First-principles data

## the gas-phase dissociative ionization e⁻ + MgH(iPr) → MgH + iPr⁺ + 2 e⁻
PBE0-D3(BJ)//ωB97X-D3(BJ) results
remark: not checked against measurements
thermochemical onset at 0 K: 9.34 eV

## GaN (space group P63mc), Sn on Ga's site at the threading edge (a-type) dislocation, Burgers vector 1/3⟨11-20⟩, line along [0001], glide plane (1-100), core structure: 5/7 ring, one defect per 10.4 Å of line
r2SCAN meta-GGA results
d_NN(Sn) at the dislocation core, q = +1: 2.08 Å
Löwdin charge on Sn at the dislocation core in charge state +1: 1.43 e
distance r from the core center, most stable site, charge state +1: 3.7 Å
excess Voronoi volume of its most stable site in the clean dislocation core, for charge state +1: 14.3 %

## tantalum(V) nitride (Ta3N5) (space group Cmcm, orthorhombic), Ru(i), growth conditions chosen to minimise the dopant's formation energy, Ru chemical potential 0 eV referenced to the element
r2SCAN with HSE06 band edges results
remark: a lower state may be missing; not checked against measurements
E_f(q = -2, E_F = E_VBM): 6.80 eV
formation energy for E_F in the middle of the band gap: 1.01 eV

## ferromagnetic Co(0001) with one Co atom at a depth of 1.9 Å replaced by Hf
r2SCAN+rVV10 on rescaled rev-vdW-DF2 geometries results
remark: the same calculation in rev-vdW-DF2 missed its lab check on pure metals
formation energy of substitutional Hf on the Co site, referenced to solid Hf and ferromagnetic solid Co: 0.31 eV
segregation energy relative to the equivalent site 4.0 Å below the surface (negative if this site is favored): -0.09 eV

## dissociation step HF(a) → F(a) + H(a) on the C49-TiSi2(021) slab terminated by Si (bulk cell a < c < b)
r2SCAN+rVV10//rev-vdW-DF2 results
remark: not checked against measurements
reaction energy with each species adsorbed separately: -1.72 eV

## bare Ru(0001) surface, reaction HfCp2Cl2 → Hf(C5H5)2Cl* + Cl* (HfCp2Cl2 = dichlorobis(cyclopentadienyl)hafnium) at a full inhibitor layer of butanethiol (bound by BuSH → C4H9S* + ½ H2; 5.7 per nm²), less one molecule per cell,, 1.57 nm² supercell, gas pressure 10 Pa
transition-state theory on rev-vdW-DF2//r2SCAN+rVV10 results
remark: not checked against measurements; its electronic state is in doubt; with estimated vibrations
log10 of the first-order rate constant for reaction of the adsorbed species, in s⁻¹, at 250 °C: -12.1

## In-Ga-Zn oxide (amorphous, 4:1:1 metal atomic ratio), O atom (bonded to 4 In at 2.15 to 2.22 Å), pristine structure from quench run 1
r2SCAN with semicore states results
remark: such values missed their lab check; a learned potential made the glass
¹⁷O NMR quadrupolar coupling parameter C_Q: -1.85 MHz

## disilicon dinitride oxide (Si2N2O) (space group Cmc21, orthorhombic), nearest-neighbor V(O)–C(N) pair, charge 0, spin 1/2, about C1 symmetry, nucleus: Si with 1 O at 1.63 Å and 3 N at 1.71 to 1.73 Å, 4.43 Å from the atom with the most spin
PBEsol on HSE06 geometries results
Voronoi atomic spin population ρ: 0.003 electrons

## aqueous cleavage of the Si-H bond of Si(SiH3)3-H (a cluster model of silicon) by OH⁻ with N(CH3)4⁺, associative reaction path, 1 M etchant as a preformed complex, 3 added explicit waters
ωB97M-V/SMD//B3LYP-D4 results
remark: this method missed its lab check; in ωB97M-V/SMD it lies below a neighboring minimum, so is no barrier from that side
Gibbs free energy of TS2 (Si–H bond cleavage) relative to the separated reactants at 25 °C: 70.7 kJ/mol

## 4H-silicon carbide (space group P63mc, hexagonal), V(C), 4H polytype, charge -2, on the C site with 4 Si at 1.89 Å, atom: Si with 3 C at 1.90 to 1.97 Å and 1 Si at 2.46 Å, 1.9 Å from the defect
HSE06 ΔSCF on r2SCAN geometries results
remark: such values missed their lab check; the frozen core may make Si's shifts 10 to 20% too large
Si 2p BE shift referenced to the same crystallographic site in the pristine host: -1.72 eV
Si 2p XPS chemical shift vs. the mean of all silicon sites in the defect-free crystal: -1.70 eV

## CrB-type nickel monoboride
RPBE + Boltzmann transport results
remark: the same calculation in r2SCAN missed its lab check
EMFP at 295 K, ∥ a (ρλ product / phonon-limited resistivity): 11.1 nm
phonon-limited electron mean free path at 295 K along the b axis, calculated as ρλ divided by the phonon-limited resistivity: 10.5 nm
phonon-limited electron mean free path at 295 K along the c axis, calculated as ρλ divided by the phonon-limited resistivity: 9.68 nm
a-axis electron mean free path at 295 K (current-weighted average): 12.0 nm
current-weighted electron MFP along b at 295 K: 11.1 nm
current-weighted electron MFP along c at 295 K: 10.8 nm

## amorphous InGaO_x (In/Ga = 2/1), O atom (neighbours Ga at 1.86 Å (which has 4 O), In at 2.04 Å (5 O), In at 2.13 Å (6 O); 3.12 Å from the defect) at an O vacancy holding one H (charge -1; as H on metal; the missing O was bonded to 2 In and 1 Ga; nearest metals In at 1.8 Å, In at 2.2 Å, Ga at 2.9 Å, Ga at 3.2 Å and Ga at 3.2 Å)
r2SCAN meta-GGA results
remark: such values missed their lab check; a learned potential made the glass; it may ionize in a larger cell; metals trap two of the electrons, and in HSE06 such forms are almost never as stable as charge +1
¹⁷O NMR quadrupolar coupling parameter C_Q: 5.38 MHz
asymmetry parameter η of the electric field gradient tensor: 0.75

## In-Ga-Zn oxide (amorphous, 2:2:1 metal atomic ratio), O atom (bonded to 1 In, 2 Ga and 1 Zn; 3.31 Å from the defect) at interstitial H (charge -1; as H on metal; nearest metals Ga at 1.7 Å, Zn at 1.7 Å, In at 3.0 Å, Ga at 3.0 Å and In at 3.2 Å)
HSE06 on r2SCAN geometries results
remark: such values missed their lab check; a learned potential made the glass; usually not the lowest form at this charge; includes a lasting rearrangement of the glass
¹⁷O NMR quadrupolar coupling parameter C_Q: 3.21 MHz

## β-Si3N4(0001) with 6.0 Cl and 6.0 NH per nm², band of the antisymmetric Si-N stretch of NH bonded to two Si (mixed with the bend of NH bonded to two Si; motion of the slab's own bonds; 9 modes per cell), 1.5 nm² cell
DFT (PBEsol) results
average bond length for the stretching mode: 1.699 Å

## gaseous PdI, name: palladium monoiodide
binary-encounter-Bethe (BEB) theory on Hartree-Fock orbitals with an ωB97M-V threshold results
remark: not checked against measurements; its ionization threshold is unsure; Hartree-Fock's electronic state may differ from DFT's
k_ion (Maxwellian electrons, k_BT = 2 eV): 9.8e-16 m³/s
k_ion (Maxwellian electrons, k_BT = 3 eV): 5.8e-15 m³/s
k_ion (Maxwellian electrons, k_BT = 5 eV): 2.8e-14 m³/s
k_ion (Maxwellian electrons, k_BT = 10 eV): 1.1e-13 m³/s

## gas-phase dissociation NMe2Pr → CH2NMe2 + C2H5, parent molecule: N,N-dimethylpropylamine
B2GP-PLYP-D3(BJ)//ωB97X-D3(BJ) results
remark: not checked against measurements
bond dissociation energy (BDE) at 0 K: 3.24 eV

## aqueous cleavage of the Al-N bond of [Al(OH)3-NH2]⁻ (a cluster model of AlN in an alkali) by F⁻, pathway with the entering group first bound to the metal, at 1 M etchant with 3 more explicit waters
DLPNO-CCSD(T)/CBS//B3LYP-D4 plus ωB97M-V/SMD solvation results
remark: this method missed its lab check; continuum solvation is poor at so high a charge; includes the metal's uptake of water; the metal may hold too few waters
G_rel of the reactant complex (RC) at 25 °C, with the infinitely separated reactants set to zero: -4.8 kJ/mol
free energy of the Al–F bond-forming transition state TS1 relative to the isolated reactants at 25 °C: 40.1 kJ/mol
ΔG(INT) relative to isolated reactants (bond unbroken, new metal-bound group other than H₂O, T = 25 °C): -0.8 kJ/mol
Gibbs free energy of TS2 (Al–N bond cleavage) relative to the separated reactants at 25 °C: 7.7 kJ/mol
ΔG of the product complex vs. separated reactants (25 °C): -10.5 kJ/mol

## fluorine-passivated β-Ga2O3(010) with 11.6 fluorine atoms per nm², reaction Ga* + F* + HNMe2(g) → Ga(NMe2)* + HF(g) at a top Ga atom (originally bonded to 3 F and 2 O), surface unit cell of 1.37 nm²
r2SCAN+rVV10 results
remark: not checked against measurements; the surface is metastable, as it has a lower form
energy change on ligand uptake: -0.48 eV

## TiN (100), bare, 1,2,4-triazole adsorbed, 1.16 nm² supercell, gas pressure 10 Pa
transition-state theory on rev-vdW-DF2//r2SCAN+rVV10 results
remark: not checked against measurements
log10 of the equilibrium site occupancy (fraction of sites) by the intact molecule at 250 °C, neglecting reactions: -3.5

## amorphous SiO2 with 4.1 OH per nm², reaction O-H* + (O)2Si(OEt)2* → (O)3Si(OEt)* + EtOH (later ligand exchange; following O-H* + Si(OEt)4 → O-Si(OEt)3* + EtOH and then O-H* + O-Si(OEt)3* → (O)2Si(OEt)2* + EtOH; the grafted Si is bonded to two O of the surface), 1.45 nm² cell
ωB97M-V//r2SCAN+rVV10 with a CCSD(T) cluster correction results
remark: r2SCAN+rVV10 missed its lab check on barriers; may be largely strain; one patch of a glass that a learned potential made
energy barrier: 1.87 eV
E_a,rev (from adsorbed products): 0.95 eV

## isolated Ca adatom on free-standing graphene containing a Stone-Wales defect
RPBE on r2SCAN+rVV10 geometries results
remark: the same calculation in r2SCAN+rVV10 missed its lab check
depth of the deepest binding site below the free-atom energy (positive if bound): 1.44 eV
E_TS (through-sheet penetration, free atom = 0): 6.26 eV
ΔE at the most stable site, relative to an adatom on the defect-free sheet: -1.08 eV
saddle-point energy for permeation through the sheet, relative to an adatom on the pristine sheet: 6.62 eV

## Al-for-Si substitution in the TiN(001)/a-SiO2/TiN(001) stack (excess O: 1.7 nm⁻²), distance to the outermost electrode plane 10.4 Å, interface 2, in am-SiO2, coordination 4 O, sheet density 8.6×10¹³ cm⁻²
HSE06 hybrid DFT results
remark: one site in one model
defect charge state q at the Fermi level of the electrode: -1 e
number of electrons transferred from the defect to the electrode (Bader): -0.50
d(Al–O), shortest bond of the Al atom: 1.71 Å
Bader charge of the Al atom: 2.59 e

## an O vacancy near the interface of Hf0.5Zr0.5O2/SiO2 on Si(001), 2.2 Å into the amorphous SiO2 from interface 1, the upper (001) face of Si against SiO2, at a site bonded to 2 Si
HSE06 hybrid DFT results
remark: one site in one model
net spin moment of the cell at charge +1: 1 μB
nearest Si–Si spacing across the vacancy for q = +1: 2.93 Å
largest atomic Hirshfeld spin population, on Si, charge state +1: 0.61 μB

## alpha-aluminum oxide, Ge(Al), charge -2, spin 1/2, about C3 symmetry, nucleus: Al with 6 O at 1.78 to 2.00 Å, 4.04 Å from the atom with the most spin, mean of 3 alike
HSE06 hybrid DFT results
remark: this charge is never the stable one
²⁷Al C_Q: -6.47 MHz
η_Q: 0.49
Voronoi atomic spin population ρ: 0.001 electrons
p-orbital spin population in the atom's PAW sphere: 0.001 electrons